| compound | case | theory | remark | binding energy of occupied level 6 (counted from the highest, with levels of like energy grouped) [eV] | binding energy of occupied level 7 (counted from the highest, with levels of like energy grouped) [eV] |
|---|---|---|---|---|---|
| gaseous AsH2Br | name: bromoarsine | G0W0@ωB97X-D3(BJ)//ωB97X-D3(BJ) | not checked against measurements | 20.4 | 24.4 |